Computed values

| crystal | symmetry | functional | theoretical excess of the least direct gap over the band gap by G0W0, before the exciton [eV] |
|---|---|---|---|
| trigonal LaGaN₂ | P3₁21, trigonal | G0W0 from r2SCAN | 0.23 |
| orthorhombic aluminium vanadate | Cmcm, orthorhombic | G0W0 from r2SCAN | 0.00 |
| orthorhombic arsenic pentachloride | Pmmn, orthorhombic | G0W0 from r2SCAN | 0.00 |
| monoclinic MgZn₂Al₃Sb₃Te₃ | P2₁, monoclinic | G0W0 from r2SCAN | 0.00 |
| monoclinic PdRe₂O₈ | C2/c, monoclinic | G0W0 from r2SCAN | 0.00 |
| triclinic As₃Cl₇ | P1̄, triclinic | G0W0 from r2SCAN | 0.03 |